r²SCAN+rVV10 gives initially clean Pt(111) after adsorption of 15.0 O atoms per nm² (0.80 nm^2 surface supercell) (remark: a rebuilt layer, which a real surface needn't reach; r2SCAN+rVV10's magnetism here may be an artefact) a number of back bonds broken in the simulation cell of 22.

HSE06 predicts that a tin-for-carbon substitution in β-SiC (electrically neutral) has an interatomic separation r(Sn-Si) for the 4 Si atoms closest to Sn of 2.27 Å and a Sn–Si stretching force constant for the 4 nearest Si neighbors of 18.7 eV/Å².

r²SCAN+rVV10 gives a free-standing (001) film of 4 cation layers cut from monoclinic (P21/c) ZrO2 (bare) (remark: not checked against measurements) a surface energy γ (mean of both faces) of 1.79 J/m2, a ΔE_tot w.r.t. the bulk P21/c phase of 750.7 meV per cation and a magnitude of the vacuum-level offset between the two faces of 0.00 eV.

transition-state theory on HSE06-D3(BJ)//r²SCAN+rVV10 gives MoCl5 adsorbed on a full inhibitor layer of butylphosphonic acid (bound by BuPO3H2 + H* → PC4H10O3* + H2; 5.1 per nm²) on Si(100)-(2×1) with H-Si-Si-H surface dimers (one H per dimer atom) (1.18 nm² slab cell, gas phase at 10 Pa) (remark: not checked against measurements; its electronic state is in doubt; with estimated vibrations) a log10 θ_mol,eq (fractional, non-reactive) at 400 °C of -8.4.

CCSD(T)//ωB97X-D3(BJ) gives the gas-phase dissociative electron attachment e⁻ + iBu → iPr⁻ + CH2 (parent molecule: isobutyl radical) (remark: not checked against measurements) a thermochemical threshold at 0 K of 4.32 eV.

rev-vdW-DF2 with HSE06 band edges gives a beryllium-for-silicon substitution in zinc-blende Ge0.5Si0.5 (μi = μi(pure element) for every species) (remark: not checked against measurements) a formation energy with the Fermi level at midgap of 0.65 eV and a favored charge state for the Fermi level at the gap center of -2 e.

PBEsol gives a homoepitaxial Mo adatom at a close-packed step of Mo(110), Ge solute atoms sitting in every other site of the step edge (remark: the same calculation in r2SCAN+rVV10 missed its lab check on metal adatoms; the adatom is metastable, as it's lower once it enters or rearranges the surface; the added element's arrangement is assumed) an E_ads(step foot) relative to the gas-phase atom (negative = exothermic) of -6.307 eV.

DD-PBE0 gives an O vacancy holding one H in amorphous In-Ga oxide (In:Ga = 1:1) (mean over sites) (remark: a learned potential made the glass; not checked against measurements; in r2SCAN it would probably ionise first at some sites) an Ea,min of the single hop from H on metal to hydroxyl, q = +1 of 1.22 eV and a lowest barrier for a single H hop between metal atoms, charge state +1 of 1.59 eV.